[transition-state theory on rev-vdW-DF2//r²SCAN+rVV10] Al2O3 (amorphous, 7.2 surface F per nm²), reaction F* + Hf(MeCp)2Me(OMe) → OMe* + Hf(MeCp)2MeF (Hf(MeCp)2Me(OMe) = methoxo(methyl)bis(methylcyclopentadienyl)hafnium), 2.22 nm² slab cell, gas phase at 10 Pa (remark: this method missed its lab check on sticking probabilities; a higher saddle may lie on the way; one patch of a glass that a learned potential made; the slab has a lower form): Arrhenius activation energy referenced to the adsorbed state at 250 °C = 1.20 eV, log10 of the rate constant from the adsorbed state in s⁻¹ at 250 °C = 0.6, log kb (base 10, backward reaction, s⁻¹) at 250 °C = 7.4, log10 of the reaction probability per surface collision at 250 °C = -2.3
[transition-state theory on rev-vdW-DF2//r²SCAN+rVV10] amorphous SiO2 with 4.1 OH per nm², reaction O-[C3H9Si]* + Ni(dmap)2 → O-Ni(dmap)* + [C3H9Si]dmap (Ni(dmap)2 = bis(1-dimethylamino-2-propoxo)nickel) at a full inhibitor layer of (dimethylamino)trimethylsilane (bound by SiMe3(NMe2) + H* → SiC3H9* + C2H7N; 2.8 per nm²), 1.45 nm² cell, gas at 10 Pa (remark: not checked against measurements; a higher saddle may lie on the way; crowded by its periodic images; one patch of a glass that a learned potential made; the slab has a lower form; with estimated vibrations): Arrhenius activation energy referenced to the adsorbed state at 250 °C = 2.93 eV, log10 of the rate constant from the adsorbed state in s⁻¹ at 250 °C = -18.4
[transition-state theory on optB88-vdW//r²SCAN+rVV10] Cu (111), bare, reaction [C6H5O]* + HfCl4 → Cl* + [C6H5O]HfCl3 at a full inhibitor layer of phenol (bound by phenol → C6H5O* + ½ H2; 4.7 per nm²), 1.48 nm² slab cell, gas phase at 10 Pa (remark: not checked against measurements; a lower path may exist; from a constrained structure, not a true saddle; the top may be a constrained point on the way into the layer; with estimated vibrations): Arrhenius activation energy referenced to the adsorbed state at 250 °C = 1.00 eV, log10 of the rate constant from the adsorbed state in s⁻¹ at 250 °C = 3.5, log kb (base 10, backward reaction, s⁻¹) at 250 °C = -2.7, log10 of the reaction probability per surface collision at 250 °C = -9.0
[transition-state theory on HSE06-D3(BJ)//r²SCAN+rVV10] amorphous Si2N2O surface terminated with 1.7 NH2, 3.4 OH and 3.4 NH groups per nm², reaction O-H* + Ru(PhEt)(Et-chd) → O-Ru(PhEt)(Et-chd·H)* (Ru(PhEt)(Et-chd) = (1-ethyl-1,4-cyclohexadiene)(ethylbenzene)ruthenium), 1.18 nm² slab cell, gas phase at 10 Pa (remark: r2SCAN+rVV10 missed its lab check on sticking probabilities; a lower path may exist; its edge-sharing tetrahedra may be unusually reactive; one patch of a glass that a learned potential made; the slab has a lower form): Arrhenius activation energy referenced to the adsorbed state at 250 °C = 1.71 eV, log10 of the rate constant from the adsorbed state in s⁻¹ at 250 °C = -4.4, log kb (base 10, backward reaction, s⁻¹) at 250 °C = 4.7, lg(rf / s⁻¹) per site, reverse reaction excluded, T = 250 °C = -9.2
[transition-state theory on rev-vdW-DF2//r²SCAN+rVV10] bare W(110), reaction Mo(NMe2)4 → C8H23MoN4* + H* (by C-H scission; Mo(NMe2)4 = tetrakis(dimethylamido)molybdenum) at a full inhibitor layer of butanethiol (bound by BuSH → C4H9S* + ½ H2; 6.1 per nm²), less one molecule per cell,, 1.48 nm² cell, gas at 10 Pa (remark: not checked against measurements; from a constrained structure, not a true saddle; the reference layer relaxed to a lower form; with estimated vibrations): Arrhenius activation energy referenced to the adsorbed state at 250 °C = 4.36 eV, log10 of the rate constant from the adsorbed state in s⁻¹ at 250 °C = -33.4, log10 of the reaction probability per surface collision at 250 °C = -48.3
[transition-state theory on optB88-vdW//r²SCAN+rVV10] Si(100)(2×1) saturated with one OH/H pair per dimer (all OH on one side of the row), reaction Ru(dmbd)(CO)3 → Ru(dmbd)(CO)2* + CO (Ru(dmbd)(CO)3 = tricarbonyl(2,3-dimethylbutadiene)ruthenium), 1.18 nm² slab cell, gas phase at 10 Pa (remark: r2SCAN+rVV10 missed its lab check on sticking probabilities; with estimated vibrations): Arrhenius activation energy referenced to the adsorbed state at 250 °C = 1.65 eV, log10 of the rate constant from the adsorbed state in s⁻¹ at 250 °C = -2.7, log kb (base 10, backward reaction, s⁻¹) at 250 °C = 10.6, log10 of the reaction probability per surface collision at 250 °C = -13.7
[transition-state theory on r²SCAN+rVV10] a-HfO2 (6.7 OH/nm²), reaction O-H* + HfCpCl3 → O-Hf(C5H5)Cl2* + HCl (HfCpCl3 = trichloro(cyclopentadienyl)hafnium) at a full inhibitor layer of (dimethylamino)trimethylsilane (bound by SiMe3(NMe2) + H* → SiC3H9* + C2H7N; 2.5 per nm²), 1.19 nm² slab cell, gas phase at 10 Pa (remark: not checked against measurements; from a constrained structure, not a true saddle; one patch of a glass that a learned potential made; with estimated vibrations): Arrhenius activation energy referenced to the adsorbed state at 250 °C = 1.43 eV, log10 of the reaction probability per surface collision at 250 °C = -14.3
[transition-state theory on HSE06-D3(BJ)//r²SCAN+rVV10] hydroxylated hexagonal La2O3(0001), with 10.0 OH per nm², reaction [C6H5N]H* + Hf(NMe2)4 → [C6H5N]Hf(NMe2)3* + HNMe2 (Hf(NMe2)4 = tetrakis(dimethylamido)hafnium) at a full inhibitor layer of aniline (bound by aniline + OH* → C6H6N* + H2O; 3.3 per nm²), 1.20 nm² cell, gas at 10 Pa (remark: not checked against measurements; a higher saddle may lie on the way; an unconfirmed saddle; other bonds change too; the slab has a lower form; the surface has many forms, and lower ones may exist; the true top may be higher; with estimated vibrations): Arrhenius activation energy referenced to the adsorbed state at 250 °C = 1.67 eV, log10 of the rate constant from the adsorbed state in s⁻¹ at 250 °C = -5.6, log10 of the reaction probability per surface collision at 250 °C = -21.5
[transition-state theory on r²SCAN+rVV10] Ru (10-10), bare, reaction Hf(NMe2)4 → C8H23HfN4* + H* (by C-H scission; Hf(NMe2)4 = tetrakis(dimethylamido)hafnium) at a full inhibitor layer of (dimethylamino)trimethylsilane (bound by SiMe3(NMe2) → SiC5H14N* + ½ H2; 2.2 per nm²), less one molecule per cell,, 0.92 nm² slab cell, gas phase at 10 Pa (remark: not checked against measurements; crowded by its periodic images; its electronic state is in doubt; r2SCAN+rVV10's magnetism here may be an artefact; with estimated vibrations): Arrhenius activation energy referenced to the adsorbed state at 250 °C = 0.29 eV, log10 of the pre-exponential factor for the reaction from the adsorbed state in s⁻¹ at 250 °C = 8.4, log10 of the rate constant from the adsorbed state in s⁻¹ at 250 °C = 5.6
[transition-state theory on rev-vdW-DF2//r²SCAN+rVV10] amorphous MoO3, OH coverage 4.1 nm⁻² (native MoOx model), reaction C4H9S* + H2 → BuSH + H* at a full inhibitor layer of butanethiol (bound by BuSH + OH* → C4H9S* + H2O; 4.1 per nm²), 1.46 nm² slab cell, gas phase at 10 Pa (remark: r2SCAN+rVV10 missed its lab check on layers' densities and losses; a lower path may exist; one patch of a glass that a learned potential made): Arrhenius activation energy referenced to the adsorbed state at 250 °C = 1.40 eV, log10 of the rate constant from the adsorbed state in s⁻¹ at 250 °C = -3.0, log kb (base 10, backward reaction, s⁻¹) at 250 °C = 10.8, log10 of the reaction probability per surface collision at 250 °C = -16.1
[transition-state theory on optB88-vdW//r²SCAN+rVV10] (2×1)-O/Mo(110) with 1/2 ML of O at 3-fold sites, reaction MoF6 → MoF5* + F*, 1.12 nm² slab cell, gas phase at 10 Pa (remark: r2SCAN+rVV10 missed its lab check on sticking probabilities; from a constrained structure, not a true saddle; includes a rearrangement of the surface; its electronic state is in doubt; with estimated vibrations): Arrhenius activation energy referenced to the adsorbed state at 250 °C = 0.58 eV, log10 of the rate constant from the adsorbed state in s⁻¹ at 250 °C = 7.8, lg(rf / s⁻¹) per site, reverse reaction excluded, T = 250 °C = 4.2
[transition-state theory on rev-vdW-DF2//r²SCAN+rVV10] bare TiN(100), reaction Mo(CO)6 → Mo(CO)5* + CO* at a full inhibitor layer of 1-hexyne (bound by BuCCH → C6H9* + ½ H2; 5.6 per nm²), less one molecule per cell,, 1.78 nm² cell, gas at 10 Pa (remark: not checked against measurements; from a constrained structure, not a true saddle; with estimated vibrations): Arrhenius activation energy referenced to the adsorbed state at 250 °C = 1.50 eV, log10 of the rate constant from the adsorbed state in s⁻¹ at 250 °C = -3.9, log kb (base 10, backward reaction, s⁻¹) at 250 °C = 6.7, lg(rf / s⁻¹) per site, reverse reaction excluded, T = 250 °C = -12.3
[transition-state theory on r²SCAN+rVV10] Cu2O(100) with 5.6 bridging OH per nm² (a model of copper's native oxide), reaction O-H* + HfCl4 → O-HfCl3* + HCl at a full inhibitor layer of 3-hexyne (bound by hexyne + H* → C6H11*; 2.8 per nm²), 1.43 nm² cell, gas at 10 Pa (remark: not checked against measurements; a higher saddle may lie on the way; an unconfirmed saddle; the rate leaves out the wait in a deeper state, so may be far too fast; with estimated vibrations): Arrhenius activation energy referenced to the adsorbed state at 250 °C = 0.83 eV, log10 of the rate constant from the adsorbed state in s⁻¹ at 250 °C = 5.1